{"compound": "LaInOTe2", "space_group": "Aem2", "method": "PBEsol", "remark": "doubtful: the gap is so narrow that the bands may be inverted", "average electron effective mass [m₀]": 0.46}
{"compound": "tetragonal Li2ZnGeTe4", "space_group": "I-4", "method": "HSE06", "remark": "doubtful", "average electron effective mass [m₀]": 0.60}
{"compound": "monoclinic HgSb2S2Cl2", "space_group": "C2/m", "method": "HSE06", "average electron effective mass [m₀]": 0.25}
{"compound": "tetragonal Ba2SeF2", "space_group": "I4/mmm", "method": "GLLB-SC", "average electron effective mass [m₀]": 0.44}